First-principles data

With SevenNet-l3i5 (machine-learned potential), we obtain for Ta5MoN6 in P-31m (remark: without LO-TO splitting) a highest zone-center phonon frequency of 651 cm-1.